Formula	Symmetry	experiment	Functional	Heat of formation [eV/atom]
spherocobaltite (cobalt(II) carbonate)	-	formation enthalpy = -172.39 kcal/mol (298 K)	optB88-vdW	-1.3
double perovskite barium nickel tungstate	-	-	r2SCAN, corrected for spin-orbit coupling	-2.6
orthorhombic strontium metatantalate	No. 62	-	revTPSS	-3.0
CsOH	Cmc21	CsOH (Cmcm): formation enthalpy = -417 kJ/mol (298 K)	r2SCANh	-1.4
orthorhombic Rb2CuVS4	No. 70	-	DFT-r2SCAN	-1.2
permingeatite (Cu3SbSe4)	-	formation enthalpy = -178.6 kJ/mol (298 K, EMF)	HSE06+D3	-0.2
tetragonal Cs2Hg6S7	No. 102	-	LAK	-0.4
Nb5Si3	I4/mcm	formation enthalpy = -486 kJ/mol (298 K)	vdW-DF3-opt2	-0.7
SrGa2O4	P21/c	-	PBE0	-2.3
SrBi2O6	P-31m	-	revPBE+D3	-1.4
Sr2Si5N8	Pmn21	-	PBE0	-1.3
tetragonal lead monoxide	No. 129	formation enthalpy = -52.4 kcal/mol (red, II)	HSE06+D3	-1.1